Calculated properties

r2SCAN+rVV10 predicts that the band of the O-H stretch of weakly hydrogen-bonded OH bonded to Si (one mode per cell) at the reacting site after the step O-H* + SiH2I2 → O-SiH2I* + HI on α-cristobalite SiO<sub>2</sub>(101) with a single-silanol density of 4.9 nm⁻² (1.6 nm² supercell) (remark: the product may have lower forms) has an average interatomic distance in the bonds that stretch of 0.967 Å, a longitudinal interatomic force constant (Cartesian IFC) of the bond of 46.8 eV/Å² and a hydrogen-to-iodine distance in the hydrogen bond of 2.83 Å.